First-principles data

| formula | symmetry | case | theory | result |
|---|---|---|---|---|
| cubic Pb1 Sn3 Te4 | Pm-3m, No. 221 | - | optB88-vdW | volume per atom 35 Å³ per atom |
| rhombohedral Hg1 S2 Te3 Zn4 | R3m, No. 160 | - | r2SCAN | unit cell dimension a 4.178 Å; length of lattice vector c 51.74 Å; ρ 5.790 g/cm3; mean nearest-neighbor separation 2.488 Å |
| tetragonal Cs1 Mg2 P2 Rb1 | P4mm, No. 99 | - | HSE06 | calculated bandgap 2.2 eV |
| trigonal Al2 Cu2 Ru1 | P3m1, No. 156 | - | PBEsol | volume per atom 14 Å³ per atom |
| SrCaAgAs | F-43m | - | r2SCAN | formation enthalpy -0.8 eV atom⁻¹ |
| LaZn3Ge | Cm | on the lattice of LaAu3Ge | PBEsol | electronic density of states near the Fermi level (within about 0.2 eV) 0.549 states/eV per atom; direction-averaged Drude plasma frequency 4.193 eV; orientationally averaged ρλ figure of merit 15.40 10⁻¹⁶ Ω m² |
| Cs2SeCl4Br2 | I4/mmm | +3% biaxial strain in the (001) plane | HSE06 | calculated bandgap 2.9 eV |
| tetragonal Al5 Ir4 Rh1 | P4/mmm, No. 123 | - | PBEsol | C33 362.5 GPa; C44 134.8 GPa; Hill-averaged Poisson ratio 0.287; v_L (polycrystal) 5.631 km s⁻¹; aggregate shear-wave velocity V_S 3.077 km s⁻¹; elastic-constant Debye temperature T_D 431.1 K |